DFT (PBEsol) gives Ca2 Ir4 Sn3 Zn1 [P-4m2, No. 115] a lowest zone-center optical phonon frequency (negative if imaginary) of 36.64 cm⁻¹.

MACE-MPA-0 (machine-learned potential) gives Ag4 Co2 Ni5 [Cm, No. 8] a lowest zone-center optical phonon frequency (negative if imaginary) of 76.78 cm⁻¹.

BEEF-vdW predicts that Be4 Fe1 Pb1 [F-43m, No. 216] has a lowest zone-center optical phonon frequency (negative if imaginary) of 152.3 cm⁻¹.

DFT (PBEsol) gives Al8 Sn1 [I4/mmm, No. 139] a lowest zone-center optical phonon frequency (negative if imaginary) of 74.04 cm⁻¹.

DFT (PBEsol) predicts that Mg1 Se3 Zn2 [I-4m2, No. 119] has a lowest zone-center optical phonon frequency (negative if imaginary) of 65.21 cm⁻¹, an average high-frequency dielectric constant of 6.395 and a n_avg (long-wavelength limit, mean over directions) of 2.529.

DFT (PBEsol) gives Ga1 Li1 Ni1 Pt1 [F-43m, No. 216] a lowest zone-center optical phonon frequency (negative if imaginary) of 150.2 cm⁻¹.

DFT (PBEsol) predicts that C13H11Br2N2Sb [Cm] (at 2 GPa) has a lowest zone-center optical phonon frequency (negative if imaginary) of 56.02 cm⁻¹, an average high-frequency dielectric constant of 4.127 and a n_avg (long-wavelength limit, mean over directions) of 2.032.

EAM (force field) predicts that Co4 Pd5 [I4/mmm, No. 139] has a lowest zone-center optical phonon frequency (negative if imaginary) of 98.41 cm⁻¹.

PET-OMat-S (machine-learned potential) predicts that Fe2 Pt4 S3 Se1 [Cm, No. 8] has a lowest zone-center optical phonon frequency (negative if imaginary) of -33.33 cm⁻¹.

rVV10 predicts that C5H9NO3S [P1, No. 1] (pressure: 1.5 GPa) has a lowest zone-center optical phonon frequency (negative if imaginary) of 83.94 cm⁻¹.

DFT (LDA) predicts that Cr3Sn [Pm-3n] has a lowest zone-center optical phonon frequency (negative if imaginary) of 97.78 cm⁻¹.

MACE-MPA-0 (machine-learned potential) gives B5PAs3Sb [R3m] a lowest zone-center optical phonon frequency (negative if imaginary) of 69.24 cm⁻¹.

PET-MAD-S 1.6 (machine-learned potential) predicts that Hg2 Sn2 Sr3 [Immm, No. 71] has a lowest zone-center optical phonon frequency (negative if imaginary) of 32.00 cm⁻¹.

rev-vdW-DF2 gives As1 Cl2 H5 [Imm2, No. 44] a lowest zone-center optical phonon frequency (negative if imaginary) of 33.93 cm⁻¹.

MACE-MPA-0+D3(BJ) (machine-learned potential) gives Li2 S6 Sc2 Si1 [Cc, No. 9] (remark: doubtful: it relaxed to a cell whose proportions differ from the given one's by over 8%) a lowest zone-center optical phonon frequency (negative if imaginary) of 61.07 cm⁻¹.

PET-OMAD-S+D3(BJ) (machine-learned potential) gives Al3 Ga1 In3 N7 [R3m, No. 160] a lowest zone-center optical phonon frequency (negative if imaginary) of 46.67 cm⁻¹.